Calculated properties

At the DD-RSH-CAM level, interstitial H (H_i) in orthorhombic CaGa2O4 in Pna2_1, No. 33 shows a (+/-) thermodynamic transition level above the valence band edge of 5.79 eV and a (+/-) thermodynamic transition level below the conduction band edge of 0.96 eV.
At the hybrid DFT (HSE06) level, F substituting for O (F_O) in C-type Y2O3 (remark: further charges may be stable) shows a (+/0) thermodynamic transition level above the valence band edge of 5.06 eV, a donor ionization energy (+/0) of 0.59 eV, an acceptor ionization energy (0/-) of 5.64 eV and a (0/-) thermodynamic transition level below the conduction band edge of 0.01 eV.
At the DD-RSH-CAM level, Zr on Pr's site in Pr4Ga2O9 in P21/c (site 4e at 0.47 0.59 0.19) (remark: 4f levels left out) shows a (+/-) thermodynamic transition level above the valence band edge of 5.72 eV and a (+/-) thermodynamic transition level below the conduction band edge of 0.94 eV.
According to r2SCAN+rVV10 with HSE06 band edges, an As vacancy defect (Vac_As) in monoclinic As2Se2S in C2/m, No. 12 (site 4i at 0.11 0 0.42) (remark: further charges may be stable) has a (+/3-) thermodynamic transition level above the valence band edge of 0.43 eV and a (+/3-) thermodynamic transition level below the conduction band edge of 0.68 eV.
According to hybrid DFT (HSE06), Ag vacancy in MgAgSb in I-4c2 (site 4a at 0 0 0.25) has an acceptor ionization energy (0/-) of 0.00 eV and a (0/-) thermodynamic transition level below the conduction band edge of 0.30 eV.
According to DD-RSH-CAM, an O vacancy defect (Vac_O) in α-Ga2O3 in R-3c, No. 167 (remark: further charges may be stable) has a (2+/0) thermodynamic transition level above the valence band edge of 4.25 eV and a (2+/0) thermodynamic transition level below the conduction band edge of 1.64 eV.
At the r2SCAN with HSE06 band edges level, Pb on Nb's site in Pb2NbO2(SeO3)2Cl in P21 (remark: further charges may be stable) shows an acceptor ionization energy (0/-) of 1.05 eV and a (0/-) thermodynamic transition level below the conduction band edge of 2.54 eV.
According to r2SCAN with HSE06 band edges, interstitial H (H_i) in parawollastonite (CaSiO3) has a (+/-) thermodynamic transition level above the valence band edge of 4.51 eV and a (+/-) thermodynamic transition level below the conduction band edge of 2.20 eV.
According to hybrid DFT (HSE06), F substituting for O (F_O) in triclinic RbZn2(HPO4)(PO4) in P-1, No. 2 (site 2i at 0.43 0.7 0.55) has a (+/-) thermodynamic transition level above the valence band edge of 3.69 eV and a (+/-) thermodynamic transition level below the conduction band edge of 2.27 eV.
At the hybrid DFT (HSE06) level, I on Se's site in CuP2Se in Pbca shows a (+/0) thermodynamic transition level above the valence band edge of 0.55 eV, a donor ionization energy (+/0) of 0.91 eV, an acceptor ionization energy (0/-) of 0.95 eV and a (0/-) thermodynamic transition level below the conduction band edge of 0.51 eV.
At the hybrid DFT (HSE06) level, Te substituting for I (Te_I) in rhombohedral Re6Se7I4 in R3c, No. 161 (site 6a at 0 0 0.14) shows a (+/0) thermodynamic transition level above the valence band edge of 0.03 eV, a donor ionization energy (+/0) of 2.46 eV, an acceptor ionization energy (0/-) of 0.69 eV and a (0/-) thermodynamic transition level below the conduction band edge of 1.81 eV.
At the hybrid DFT (HSE06) level, F substituting for O (F_O) in tetragonal LuTaO4 in I4_1/a, No. 88 shows a (+/0) thermodynamic transition level above the valence band edge of 4.78 eV and a donor ionization energy (+/0) of 1.23 eV.
According to hybrid DFT (HSE06), C substituting for O (C_O) in orthorhombic Y2WO6 in P2_12_12_1, No. 19 (site 4a at 0.18 0.64 0.82) (remark: further charges may be stable) has a (4+/3+) thermodynamic transition level above the valence band edge of 2.86 eV, a (4+/3+) thermodynamic transition level below the conduction band edge of 2.12 eV, a (3+/2+) thermodynamic transition level above the valence band edge of 2.93 eV, a (3+/2+) thermodynamic transition level below the conduction band edge of 2.05 eV, a (2+/0) thermodynamic transition level above the valence band edge of 3.10 eV and a (2+/0) thermodynamic transition level below the conduction band edge of 1.89 eV.
At the r2SCAN with HSE06 band edges level, a Hg-on-Mg antisite defect (Hg_Mg) in orthorhombic Mg2HgS3 in Fdd2, No. 43 (site 16b at 0.0 0.17 0.5) (remark: further charges may be stable) shows a (2+/0) thermodynamic transition level above the valence band edge of 0.16 eV and a (2+/0) thermodynamic transition level below the conduction band edge of 2.59 eV.
At the DFT (r2SCAN) level, Sn vacancy in rutile SnO2 in P42/mnm (remark: the host may rearrange around v_Sn(-1); v_Sn can rearrange into a lower defect) shows a (-/3-) thermodynamic transition level above the valence band edge of 1.24 eV.
At the r2SCAN with HSE06 band edges level, a B-on-S antisite defect (B_S) in orthorhombic CaB4S7 in Pmn2_1, No. 31 (site 4b at 0.24 0.84 0.51) (remark: further charges may be stable) shows a (+/-) thermodynamic transition level above the valence band edge of 1.14 eV, a (+/-) thermodynamic transition level below the conduction band edge of 2.63 eV, a (-/2-) thermodynamic transition level above the valence band edge of 3.01 eV, a (-/2-) thermodynamic transition level below the conduction band edge of 0.76 eV, a (2-/3-) thermodynamic transition level above the valence band edge of 3.73 eV and a (2-/3-) thermodynamic transition level below the conduction band edge of 0.04 eV.